Calculated properties

Ru19Y5P12 in P-62m by r2SCAN => density 8.54 g/cm3, E_compound − E_competing phases -33 meV/atom, cohesive energy of the solid 5.96 eV per atom, electronic density of states at the Fermi level N(EF) 0.42 per eV per atom
CrRb2F6 in I4/mmm by r2SCAN => density 3.65 g/cm3, E_compound − E_competing phases 5 meV/atom, cohesive energy of the solid 4.15 eV per atom
MgS in F-43m by r2SCAN => density 2.06 g/cm3, E_compound − E_competing phases 33 meV/atom [experiment: MgS (Fm-3m): density 2.7 g/cm³]
Cr3GeN in P-42_1m by r2SCAN => density 6.41 g/cm3, E_compound − E_competing phases 33 meV/atom, cohesive energy of the solid 4.14 eV per atom, electronic density of states at the Fermi level N(EF) 0.47 per eV per atom
ordered MgGe0.5Si0.5N2 in Pmn2_1 by r2SCAN+rVV10 => density 3.85 g/cm3, E_compound − E_competing phases 54 meV/atom, cohesive energy of the solid 5.01 eV per atom
LiFeAlH6 in R3 by r2SCAN => density 2.45 g/cm3, E_compound − E_competing phases 187 meV/atom, cohesive energy of the solid 2.69 eV per atom
Sr4Zn in Cmcm by r2SCAN => density 2.93 g/cm3, cohesive energy of the solid 1.81 eV per atom, electronic density of states at the Fermi level N(EF) 0.63 per eV per atom
Cu2BeSnS4 in I-4 by r2SCAN => density 4.32 g/cm3, E_compound − E_competing phases 16 meV/atom